First-principles data

formula; symmetry; system; theory; remark; result
4H-carborundum; P63mc; titanium–nitrogen complex (Ti_Si–N_i), 4H polytype, charge 0, spin 1/2, on the quasi-cubic site of Si, about Cs symmetry, nucleus: Si with 1 N at 1.67 Å and 3 C at 1.85 to 1.86 Å, 1.67 Å from the atom with the most spin; r²SCAN on HSE06 geometries; -; N↑ − N↓ in the atom's Voronoi cell 0.002 electrons
elemental silicon-I; -; selenium–tellurium complex (Se_Si–Te_Si), charge +1, spin 1/2, about C3v symmetry, nucleus: Si with 3 Si at 2.33 to 2.35 Å and 1 Te at 2.57 Å, 4.83 Å from the atom with the most spin, mean of 3 alike; HSE06; "probably depends on the cell's size; sensitive to the k-mesh"; "N↑ − N↓ in the atom's Voronoi cell 0.014 electrons; integrated p spin density inside the atomic PAW sphere 0.003 electrons"
monoclinic HfO2; P21/c; Ta on Hf's site next to interstitial N, charge -3, spin 1/2, about C1 symmetry, nucleus: Hf with 7 O at 2.06 to 2.20 Å, 3.38 Å from the atom with the most spin; HSE06; -; "N↑ − N↓ in the atom's Voronoi cell 0.012 electrons; d contribution to the site's PAW-sphere spin magnetisation 0.010 electrons"
α-gallium mononitride; -; boron–iron complex (B_Ga–Fe_Ga), charge 0, spin 5/2, about C1 symmetry, nucleus: Ga with 4 N at 1.94 to 1.95 Å, 3.22 Å from the atom with the most spin; DD-PBE0 on HSE06 geometries; -; N↑ − N↓ in the atom's Voronoi cell 0.010 electrons
C-type yttrium sesquioxide; -; silicon–hydrogen complex (Si_Y–H_i), charge +1, spin 1/2, on the Y site with 6 O at a mean 2.28 Å, about C1 symmetry, nucleus: Si with 3 O at 1.66 to 1.67 Å, part of the defect and with the most spin; DD-PBE0 on HSE06 geometries; this charge is never the stable one; N↑ − N↓ in the atom's Voronoi cell 0.376 electrons
ordered Hf0.5Zr0.5O2; Pc; yttrium–hydrogen complex (Y_Zr–H_i), polar orthorhombic phase, Hf and Zr in alternate (001) planes, charge -1, spin 1/2, about C1 symmetry, nucleus: Hf with 7 O at 2.04 to 2.28 Å and 1 H at 2.40 Å, 3.38 Å from the atom with the most spin; DD-PBE0 on HSE06 geometries; this charge is never the stable one; N↑ − N↓ in the atom's Voronoi cell 0.030 electrons
bixbyite In2O3; Ia-3; C on O's site next to Ti on In's site, charge +2, spin 1/2, on the In site with 6 O at a mean 2.19 Å, about C1 symmetry, nucleus: Ti with 5 O at 1.97 to 2.07 Å and 1 C at 1.99 Å, part of the defect, 1.99 Å from the atom with the most spin; PBEsol on HSE06 geometries; -; N↑ − N↓ in the atom's Voronoi cell 0.049 electrons
zircon-type ZrSiO4; -; hydrogen interstitial (H_i), charge 0, spin 1/2, about C1 symmetry, nucleus: Si with 4 O at 1.60 to 1.69 Å, 3.87 Å from the atom with the most spin; DD-PBE0 on HSE06 geometries; this charge is never the stable one; N↑ − N↓ in the atom's Voronoi cell 0.002 electrons
monoclinic zirconium(IV) oxide; -; titanium–vacancy complex (Ti_Zr–Vac_O), charge 0, spin 1, on the O site with 3 Zr at a mean 2.09 Å, about C1 symmetry, nucleus: Zr with 6 O at 2.04 to 2.16 Å, 4.14 Å from the atom with the most spin; PBEsol on HSE06 geometries; -; N↑ − N↓ in the atom's Voronoi cell 0.140 electrons
wurtzite aluminium nitride; P63mc; nitrogen–nitrogen complex (N_i–N_i), charge -1, spin 1/2, about C1 symmetry, nucleus: Al with 5 N at 1.90 to 2.00 Å, 1.91 Å from the atom with the most spin; DD-PBE0 on HSE06 geometries; -; N↑ − N↓ in the atom's Voronoi cell 0.008 electrons
diamond (carbon); -; substitutional beryllium impurity (Be_C), charge +1, spin 3/2, about Td symmetry, nucleus: C with 4 C at 1.54 Å, 4.36 Å from the atom with the most spin, mean of 12 alike; r²SCAN on HSE06 geometries; -; N↑ − N↓ in the atom's Voronoi cell 0.002 electrons
B1 magnesium monoxide; -; scandium–vacancy complex (Sc_Mg–Vac_Mg), charge +1, spin 1, about C2v symmetry, nucleus: Sc with 6 O at 2.04 to 2.18 Å, part of the defect, 4.6 Å from the atom with the most spin; r²SCAN on HSE06 geometries; HSE06, which gave the structure, may spread the hole too far; N↑ − N↓ in the atom's Voronoi cell -0.001 electrons
hexagonal lanthanum sesquioxide; P-3m1; tin-on-lanthanum substitution (Sn_La), charge 0, spin 1/2, about C3v symmetry, nucleus: Sn with 4 O at 2.09 to 2.10 Å, part of the defect and with the most spin; HSE06; this charge is never the stable one; "N↑ − N↓ in the atom's Voronoi cell 0.442 electrons; local s-channel spin population (PAW-sphere projection) 0.280 electrons; integrated p spin density inside the atomic PAW sphere 0.090 electrons; d contribution to the site's PAW-sphere spin magnetisation 0.012 electrons; atomic f spin population ρf (PAW sphere) 0.009 electrons"
rutile tin(IV) oxide; -; tantalum–zinc complex (Ta_Sn–Zn_Sn), charge 0, spin 1/2, about Cs symmetry, nucleus: Sn with 6 O at 2.05 to 2.08 Å, 4.8 Å from the atom with the most spin, mean of 2 alike; r²SCAN on HSE06 geometries; -; N↑ − N↓ in the atom's Voronoi cell 0.000 electrons
zinc-blende GaAs; F-43m; B on Ga's site next to Ga on As's site, charge -1, spin 1/2, about Cs symmetry, nucleus: Ga with 3 As at 2.46 to 2.52 Å and 1 Ga at 2.52 Å, 2.52 Å from the atom with the most spin, mean of 2 alike; r²SCAN on HSE06 geometries; -; N↑ − N↓ in the atom's Voronoi cell 0.139 electrons
monoclinic gallium sesquioxide; -; carbon-on-oxygen substitution (C_O), charge -1, spin 1/2, on the O site with 3 Ga at a mean 1.87 Å, about Cs symmetry, nucleus: Ga with 4 O at 1.84 to 1.85 Å, 3.36 Å from the atom with the most spin, mean of 2 alike; DD-PBE0 on HSE06 geometries; -; N↑ − N↓ in the atom's Voronoi cell 0.000 electrons
alpha-germanium; -; substitutional chromium impurity (Cr_Ge), at the measured lattice, charge -1, spin 3/2, about C3v symmetry, nucleus: Ge with 4 Ge at 2.43 to 2.46 Å, 3.96 Å from the atom with the most spin, mean of 3 alike; r²SCAN on HSE06 geometries; "may be spin-contaminated; sensitive to the k-mesh"; N↑ − N↓ in the atom's Voronoi cell -0.001 electrons
β-Si3N4; P63/m; Re on Si's site, charge +1, spin 1, about Cs symmetry, nucleus: Si with 4 N at 1.72 to 1.74 Å, 3.09 Å from the atom with the most spin, mean of 2 alike; r²SCAN on HSE06 geometries; -; N↑ − N↓ in the atom's Voronoi cell 0.014 electrons
alpha-Al2O3; R-3c; Au on Al's site, charge -1, spin 1/2, about C1 symmetry, nucleus: Au with 6 O at 2.05 to 2.42 Å, part of the defect and with the most spin; DD-PBE0 on HSE06 geometries; -; N↑ − N↓ in the atom's Voronoi cell 0.593 electrons
tetragonal strontium titanium trioxide; -; tungsten-on-titanium substitution (W_Ti), charge +1, spin 1/2, about C1 symmetry, nucleus: Ti with 6 O at 1.89 to 2.00 Å, 3.92 Å from the atom with the most spin; DD-PBE0 on HSE06 geometries; some of the distortion may be the host's own; N↑ − N↓ in the atom's Voronoi cell 0.083 electrons